Simulation summary

Crystal  Space group  Case  Theory  Remark  Result  expt.
Cu2O  #224  strained +2.25% in shear between [110] and [001]  DFT-HSE06  -  computed band gap 1.94 eV  unstrained Cu2O (cuprite, Pn-3m): band gap 2.1 eV
CrSn2  #180  -1.5% (0001) biaxial strain  DFT-PBEsol  -  density of states within about 0.2 eV of the Fermi level 0.756 states/eV per atom; spin polarisation near the Fermi level 21.44 %; largest spin moment on one atom 2.415 μB; energy relative to the unstrained cell 5.417 meV/atom; mean in-plane stress, positive in tension -2.622 GPa  -
Rb4HfTe4  #121  -  MS-PBEl  -  computed smallest direct gap 2.567 eV  -
Sr2NH  #227  -  SevenNet-l3i5+D3(BJ) (machine-learned potential)  -  energy of formation -0.74 eV per atom  -
LaCo2Ge2  I4/mmm  -  DFT-r2SCAN  -  volume 17.0 Å³ per atom  -
Rb2LiCrI6  P-3m1  -  DFT-PBEsol  -  lattice constant a 7.880 Å; lattice constant c 6.874 Å; density 4.453 g/cm³; mean distance to the nearest neighbour 2.953 Å; shortest distance from Li to its first shell of neighbours 2.890 Å; longest distance from Li to its first shell of neighbours 2.890 Å  -
HfRh4In2Si  P4/mmm  -  DFT-r2SCAN  -  lattice constant a 4.277 Å; lattice constant c 6.838 Å; density 11.25 g/cm³; mean distance to the nearest neighbour 2.697 Å; shortest distance from Hf to its first shell of neighbours 2.825 Å; longest distance from Hf to its first shell of neighbours 3.025 Å  -
LiYbSe2  #166  -  BEEF-vdW  -  elastic constant C13 20.89 GPa; elastic constant C33 73.50 GPa; elastic constant C44 19.93 GPa; Poisson's ratio (Hill average) 0.244; longitudinal speed of sound in a polycrystal 3.627 km/s; transverse speed of sound in a polycrystal 2.109 km/s  -
BaCa2Sn  #63  -  DFT-HSE06  -  volume 40.7 Å³ per atom  -
Mo3S4Te2  #164  -  rev-vdW-DF2  -  volume 20.0 Å³ per atom  -
Th2CrSnN2As2  P-4m2  -  DFT-PBEsol  -  computed band gap 0.00 eV  -
Ba2HfTaO6  P4/mmm  -  DFT-r2SCAN  -  density of states within about 0.2 eV of the Fermi level 0.244 states/eV per atom  -
W2MoGe6  #21  -  r2SCAN+D3(BJ)  -  volume 14.8 Å³ per atom  -
MnAl  #221  -  DFT-r2SCAN  doubtful  volume 13.9 Å³ per atom  -
Sb2SeS2  -  sheet, -1.5% biaxial strain in its plane  DFT-r2SCAN  -  ionization potential 5.37 eV  -
ZrFePd2  #139  -  HSEsol  -  density of states within about 0.2 eV of the Fermi level 0.404 states/eV per atom; spin polarisation near the Fermi level -22.89 %; shear modulus (Hill average) 64.80 GPa; Young's modulus (Hill average) 172.0 GPa; elastic constant C11 204.2 GPa; elastic constant C12 137.7 GPa  -
Eu2Rh2Al8SiGe3  #107  -  DFT-r2SCAN  -  net moment 0.86 μB per atom  -
double perovskite NaBa2O6I  -  -  DFT-PBEsol  -  lowest optical phonon at the zone centre (negative if imaginary) 21.47 cm⁻¹; mean electronic relative permittivity 3.680; long-wavelength refractive index (mean over directions) 1.918; birefringence (extraordinary less ordinary index) 0.000  -
Ca2SnO4  Pbam  +3% biaxial strain in the (100) plane, other dimensions held  DFT-HSE06  doubtful: two programs disagree under PBEsol  energy relative to the unstrained cell 20.81 meV/atom  -
Ti2MnFePd2Al2  P-4m2  -  MACE-MPA-0 (machine-learned potential)  -  bulk modulus 134 GPa  -
La12NiAuIn4  P-62m  -  PET-OMat-S (machine-learned potential)  -  bulk modulus 36 GPa  -
Ba2ZrSnO6  #123  -  r2SCAN+rVV10  -  mean electron mass 0.40 electron masses  -
Al2In4N3As3  Amm2  -  BEEF-vdW  -  volume 21.1 Å³ per atom  -
Rb2Sb2OSe3  #1  -  MACE-MPA-0 (machine-learned potential)  -  bulk modulus 10 GPa  -